{"compound": "Sr3CdNb2O9", "space_group": "P-3m1", "method": "r2SCAN+rVV10", "formation energy [eV/atom]": -3.0}
{"compound": "tetragonal copper zinc scandium selenide (CuZn2ScSe4)", "space_group": "I-42m, no. 121", "method": "PBE", "volume [Å³/atom]": 24}
{"compound": "orthorhombic titanium boride (TiB)", "space_group": "Pnma, no. 62", "system": "+2% (001) biaxial strain, out-of-plane dimension fixed", "method": "PBEsol", "mean distance to the nearest neighbour [Å]": 2.094, "shortest distance from Ti to its first shell of neighbours [Å]": 2.355, "longest distance from Ti to its first shell of neighbours [Å]": 2.534}
{"compound": "CsCl-type AlNi", "system": "constrained to the NiGa lattice", "method": "PBE", "mean distance to the nearest neighbour [Å]": 2.529, "mean distance from the Al site to its 8 nearest neighbours [Å]": 2.529}
{"compound": "tetragonal LaFeZn2 intermetallic", "space_group": "P4/mmm, no. 123", "method": "RPBE", "remark": "not the ground state", "magnetic moment [μB/atom]": 0.5}
{"compound": "beta′-AgZn", "space_group": "Pm-3m", "system": "+2.25% uniaxial strain along [110]", "method": "MACE-MPA-0 (machine-learned potential)", "energy relative to the unstrained cell [meV/atom]": 1.121, "uniaxial stress, positive in tension [GPa]": 1.059}
{"compound": "trigonal indium gallium phosphide (In5GaP6)", "space_group": "P3m1, no. 156", "system": "[0001] axis strained uniaxially by -1.5%", "method": "PBEsol", "hole mass (harmonic mean over directions) [m_e]": 0.150, "energy relative to the unstrained cell [meV/atom]": 1.998, "uniaxial stress, positive in tension [GPa]": -1.709}
{"compound": "AlIn", "space_group": "Fd-3m", "method": "PBE+D3(BJ)", "remark": "doubtful: it includes the strain energy of another functional's geometry", "formation energy [eV/atom]": 0.2}
{"compound": "monoclinic indium aluminum nitride (InAl5N6)", "space_group": "Cm, no. 8", "system": "[100] axis strained uniaxially by -0.5%", "method": "PBEsol", "longest distance from N to its first shell of neighbours [Å]": 2.143, "mean transverse strain [%]": 0.135}
{"compound": "3C-GeC", "system": "-1% equibiaxial strain in (001)", "method": "PBEsol", "volume [Å³/atom]": 12}
{"compound": "tetragonal HfGeO4", "space_group": "P-4m2, no. 115", "method": "LDA", "remark": "doubtful", "hole mass (harmonic mean over directions) [m_e]": 1.490}
{"compound": "InSc2AlS6", "space_group": "R3", "method": "MACE-MPA-0 (machine-learned potential)", "formation energy [eV/atom]": -1.3}
{"compound": "orthorhombic ordered In0.5Ga0.5As", "space_group": "Amm2, no. 38", "method": "PBE", "volume [Å³/atom]": 27}
{"compound": "tetragonal lead hafnium oxide (PbHfO3)", "space_group": "P4mm, no. 99", "method": "PBEsol", "remark": "doubtful", "lattice constant c [Å]": 4.173}
{"compound": "orthorhombic ZrHf2SiSe8", "space_group": "Amm2, no. 38", "method": "rSCAN", "remark": "doubtful: so small a gap may close between the k-points", "theoretical band gap [eV]": 0.1}
{"compound": "monoclinic ordered Ta0.25Nb0.75C", "space_group": "C2/m, no. 12", "method": "PET-OMat-S (machine-learned potential)", "shear modulus (Hill average) [GPa]": 161.6, "Young's modulus (Hill average) [GPa]": 409.4, "Poisson's ratio (Hill average)": 0.267, "longitudinal speed of sound in a polycrystal [km/s]": 7.406, "transverse speed of sound in a polycrystal [km/s]": 4.178, "elastic Debye temperature [K]": 615.1}